According to r2SCAN meta-GGA, orthorhombic YNiAl$_2$ [Cmcm, orthorhombic] has an interband ε2 (3 eV) of 10 and an interband ε2 (5 eV) of 8.5.
At the r2SCAN meta-GGA level, monoclinic Ti$_3$Zn$_4$Al$_2$ [C2/m, monoclinic] shows an interband ε2 (0.5 eV) of 33, an interband ε2 (0.75 eV) of 34, an interband ε2 (1 eV) of 37, an interband ε2 (1.25 eV) of 26, an interband ε2 (1.5 eV) of 21 and an interband ε2 (2 eV) of 15.
At the r2SCAN meta-GGA level, tetragonal Ti$_2$RhPdCu$_2$Al$_2$ [P$\bar{4}$m2, tetragonal] shows an interband ε2 (3 eV) of 13 and an interband ε2 (5 eV) of 11.
At the r2SCAN meta-GGA level, cubic La$_4$AgGa$_{12}$ [Im$\bar{3}$m, cubic] shows an interband ε2 (3 eV) of 12 and an interband ε2 (5 eV) of 7.4.
At the r2SCAN meta-GGA level, orthorhombic Pa$_3$B$_2$C$_4$ [Immm, orthorhombic] shows an interband ε2 (3 eV) of 13 and an interband ε2 (5 eV) of 8.0.
At the r2SCAN meta-GGA level, orthorhombic Ca$_2$Co$_2$RhIr$_2$B$_4$ [Fmmm, orthorhombic] shows an interband ε2 (3 eV) of 11 and an interband ε2 (5 eV) of 6.7.
At the r2SCAN meta-GGA level, monoclinic Pt$_4$CuGa [C2/m, monoclinic] shows an interband ε2 (0.5 eV) of 50, an interband ε2 (0.75 eV) of 37, an interband ε2 (1 eV) of 32, an interband ε2 (1.25 eV) of 29, an interband ε2 (1.5 eV) of 24 and an interband ε2 (2 eV) of 18.
According to r2SCAN meta-GGA, CaMg14Al [Amm2] has an interband ε2 (0.5 eV) of 192, an interband ε2 (0.75 eV) of 118, an interband ε2 (1 eV) of 63, an interband ε2 (1.25 eV) of 37, an interband ε2 (1.5 eV) of 21 and an interband ε2 (2 eV) of 9.3.
According to r2SCAN meta-GGA, hexagonal BaPt$_3$Al$_2$ [P6/mmm, hexagonal] has an interband ε2 (3 eV) of 5.3 and an interband ε2 (5 eV) of 6.0.
According to r2SCAN meta-GGA, rhombohedral Sr$_3$Mg$_2$Al$_7$ [R$\bar{3}$m, rhombohedral] has an interband ε2 (0.5 eV) of 71, an interband ε2 (0.75 eV) of 54, an interband ε2 (1 eV) of 40, an interband ε2 (1.25 eV) of 33, an interband ε2 (1.5 eV) of 26 and an interband ε2 (2 eV) of 23.
At the r2SCAN meta-GGA level, rhombohedral triiron aluminide [R$\bar{3}$m, rhombohedral] shows an interband ε2 (3 eV) of 12 and an interband ε2 (5 eV) of 6.7.
At the r2SCAN meta-GGA level, Mg8InGa2 [C2/m] shows an interband ε2 (0.5 eV) of 58, an interband ε2 (0.75 eV) of 36, an interband ε2 (1 eV) of 51, an interband ε2 (1.25 eV) of 60, an interband ε2 (1.5 eV) of 55 and an interband ε2 (2 eV) of 34.
At the r2SCAN meta-GGA level, tetragonal Y$_2$RuPt$_3$Ge$_4$ [P$\bar{4}$m2, tetragonal] shows an interband ε2 (0.5 eV) of 36, an interband ε2 (0.75 eV) of 37, an interband ε2 (1 eV) of 28, an interband ε2 (1.25 eV) of 28, an interband ε2 (1.5 eV) of 23 and an interband ε2 (2 eV) of 18.
According to r2SCAN meta-GGA, monoclinic Co$_3$Rh$_2$ [C2/m, monoclinic] has an interband ε2 (0.5 eV) of 91, an interband ε2 (0.75 eV) of 57, an interband ε2 (1 eV) of 44, an interband ε2 (1.25 eV) of 40, an interband ε2 (1.5 eV) of 35 and an interband ε2 (2 eV) of 31.
According to r2SCAN meta-GGA, tetragonal CaScAgAu [P4mm, tetragonal] has an interband ε2 (3 eV) of 5.9 and an interband ε2 (5 eV) of 4.7.
According to r²SCAN+rVV10, PtSn5Se4 [I4/mmm] has an interband ε2 (0.5 eV) of 38, an interband ε2 (0.75 eV) of 30, an interband ε2 (1 eV) of 31, an interband ε2 (1.25 eV) of 33, an interband ε2 (1.5 eV) of 35 and an interband ε2 (2 eV) of 31.
At the r2SCAN meta-GGA level, orthorhombic YSn$_3$ [Cmcm, orthorhombic] shows an interband ε2 (0.5 eV) of 74, an interband ε2 (0.75 eV) of 48, an interband ε2 (1 eV) of 44, an interband ε2 (1.25 eV) of 42, an interband ε2 (1.5 eV) of 35 and an interband ε2 (2 eV) of 22.
According to r2SCAN meta-GGA, monoclinic NiCuGa [Cm, monoclinic] has an interband ε2 (3 eV) of 11 and an interband ε2 (5 eV) of 10.
According to r2SCAN meta-GGA, monoclinic PdAu$_2$Ga$_4$ [C2/m, monoclinic] has an interband ε2 (3 eV) of 15 and an interband ε2 (5 eV) of 5.3.
According to r2SCAN meta-GGA, triclinic Re$_4$Al$_{11}$ [P$\bar{1}$, triclinic] has an interband ε2 (3 eV) of 17 and an interband ε2 (5 eV) of 19.
According to r2SCAN meta-GGA, orthorhombic LaCu$_2$Sb$_2$ [Cmcm, orthorhombic] has an interband ε2 (3 eV) of 15 and an interband ε2 (5 eV) of 8.7.
At the r²SCAN+rVV10 level, Ca4Bi2Sb [I-42d] shows an interband ε2 (0.5 eV) of 43, an interband ε2 (0.75 eV) of 15, an interband ε2 (1 eV) of 5.6, an interband ε2 (1.25 eV) of 5.2, an interband ε2 (1.5 eV) of 2.6 and an interband ε2 (2 eV) of 1.4.
According to r2SCAN meta-GGA, monoclinic SrRuAl$_{11}$ [C2/m, monoclinic] has an interband ε2 (0.5 eV) of 112, an interband ε2 (0.75 eV) of 79, an interband ε2 (1 eV) of 63, an interband ε2 (1.25 eV) of 49, an interband ε2 (1.5 eV) of 39 and an interband ε2 (2 eV) of 31.
At the r2SCAN meta-GGA level, Ba3Rh2In3 [Cmcm] shows an interband ε2 (0.5 eV) of 64, an interband ε2 (0.75 eV) of 45, an interband ε2 (1 eV) of 30, an interband ε2 (1.25 eV) of 22, an interband ε2 (1.5 eV) of 17 and an interband ε2 (2 eV) of 15.